Formula; Space group; System; Theory; Remark; Result
reaction Ru(acac)* → Ru(CH3C(O)CC(CH3)O)* + H* on Ru/Si-terminated CsCl-type RuSi(110); -; acac: acetylacetonate; optB88-vdW//rev-vdW-DF2; "the same calculation in rev-vdW-DF2 missed its lab check; the barrier may be too low, as DFT didn't follow the whole path"; intrinsic activation energy of the surface step, from the adsorbed reactant 1.03 eV
TaSi2; P6222; silicon atoms randomly occupying tantalum lattice sites, 5.8 defects per 100 lattice sites, i.e. 17% of the Ta sublattice; DFT (PBEsol); many defects may have changed form on relaxing; "RMS atomic displacement from lattice sites 0.20 Å; largest principal strain against the perfect crystal at equal volume (in any cell, uncertain by up to 2 points) 0.7 %"
InGaZnO4; P2/m; Vac_{In}, chemically ordered cations, lowest-energy relaxed structure in each charge state; HSEsol; not checked against measurements; "(2-/3-) triple acceptor level above the valence band 1.38 eV; pressure coefficient of the (-2/-3) charge transition level with respect to the valence band edge 0 meV/GPa; pressure derivative of the (-2/-3) level depth below the conduction-band minimum 23 meV/GPa"
the aqueous cleavage of the Si-C bond of Si(OH)3-CH2Cl (a cluster model of a low-k film, as made or after a plasma) by HF2⁻; -; 3 further explicit waters, etchant at 1 mol/L, associative path; LC-ωPBE-D3(BJ)/SMD//B3LYP-D4; this method missed its lab check; "activation free energy at 25 °C (largest rise from the reactants or any earlier minimum) 148.4 kJ/mol; base-10 logarithm of the per-bond Eyring rate in s⁻¹ at 25 °C and an etchant concentration of 1 mol L⁻¹ -13.2"